First-principles data

BiIn<sub>2</sub>Te<sub>4</sub> (space group I4/m) was studied in r2SCAN+rVV10, where its B<sub>0</sub> equals 20 GPa.
the HfNb<sub>2</sub>C<sub>2</sub>(011) surface (space group Immm) was studied in r2SCAN+rVV10, where its surface energy per unit area equals 2.89 J/m2.
Within G0W0@r2SCAN, ZrGe<sub>2</sub>O<sub>6</sub> (space group P-31m) is found to have a computed G0W0 band gap of 5.89 eV.
Within r²SCAN, V<sub>2</sub>RuGe (space group Ama2) is found to have a computed band gap of 0.00 eV.
K2Ag2SnSe4 (space group P2/c) was studied in HSE, where its computed band gap equals 1.79 eV. As measured, K2Ag2SnSe4 (monoclinic) has a band gap of 1.8 eV (single crystal).
Within r²SCAN, Heusler Cu2TiIn (space group Fm-3m) is found to have a crystallographic density D<sub>x</sub> of 8.08 g/cm³, a ΔE vs. competing phases of 3 meV per atom, an atomisation energy per atom of 3.87 eV per atom and an electronic DOS g(E<sub>F</sub>) of 0.45 per eV per atom.
Within r²SCAN, LiTaO<sub>2</sub> (space group P6<sub>3</sub>/mmc) is found to have a net magnetic moment μ of 0.00 μB per atom.
CaPbTe<sub>2</sub> (space group I4<sub>1</sub>/amd) was studied in HSE, where its computed minimum direct band gap equals 1.93 eV and its computed electronic band gap E<sub>g</sub> with SOC included equals 1.14 eV.
Within r²SCAN, the Zr<sub>2</sub>Fe<sub>3</sub>Al(20-23) surface (space group P6<sub>3</sub>/mmc) is found to have a surface energy per unit area of 2.32 J/m2.
Within r²SCAN, the (01-12) surface of NaBa3SbO6 (space group R-3c) is found to have a surface energy per unit area of 0.96 J/m2.
Within r²SCAN, AgPdO2 (space group Pmmm) is found to have a net magnetic moment μ of 0.00 μB per atom.
Within r²SCAN, Fe<sub>3</sub>SnGe (space group R-3m) is found to have a ΔE<sub>f</sub> of 0.01 eV per atom.
KPb<sub>4</sub>Se<sub>5</sub> (space group C2/m) was studied in r2SCAN+rVV10, where its B<sub>0</sub> equals 45 GPa.
Within r2SCAN+rVV10, a neutral Ge vacancy defect in Cs<sub>4</sub>Ge<sub>3</sub>I<sub>10</sub> (space group I4/mmm) (Ge-rich) is found to have an energy of formation of 0.39 eV.
the SmPd2Al3 (20-21) surface (space group P6/mmm, hexagonal) was studied in r²SCAN, where its surface energy per unit area equals 1.58 J/m2.
A single mercury impurity atom in Ti<sub>2</sub>SiC (space group P6<sub>3</sub>/mmc) was studied in GGA-PBEsol, where its enthalpy of solution of Hg substituting for Si equals 0.90 eV, its heat of solution of mercury on the silicon sublattice at the solubility limit equals 0.90 eV and its relaxation volume of Hg on the Si site equals 8.3 Å³.